Simulation summary

a single Pt adatom at an A step (with a square microfacet) of Mg(0001) was studied in r2SCAN+rVV10 (remark: this method missed its lab check on metal adatoms; one such structure, met by chance), where its adsorption energy from the free atom, once it has entered or rearranged the surface equals -7.615 eV.
a single W adatom on Cu(100) with Mg in a quarter of its top layer was studied in r2SCAN+rVV10 (remark: this method missed its lab check on metal adatoms; functionals disagree on its spin; the added element's arrangement is assumed; one such structure, met by chance), where its adsorption energy from the free atom, once it has entered or rearranged the surface equals -4.883 eV.